First-principles data

Ag$_{2}$PoS$_{3}$ (Cc, #9); r2SCAN; principal component of the electric field gradient at the polonium site -25.9 ×10²¹ V/m²; Po quadrupolar asymmetry parameter η$_{Q}$ 0.29
Rb$_{2}$CdPuS$_{4}$ (P2/m, #10); r2SCAN+rVV10; electron effective mass 4.50 m₀